crystal  symmetry  theory  hyperbolic bandwidth [eV]  absorptive part ε2 of the interband dielectric function averaged from 800 to 2500 nm
La2NiAu3Al4  P-4m2  DFT (r2SCAN)  0.00  32
Ta6RuRh  I4/mmm  DFT (r2SCAN)  0.00  57
Fe6Ge2P  P-62m  DFT (r2SCAN)  0.00  37
La6PtSe2S3  C2/m  r2SCAN+rVV10  0.00  26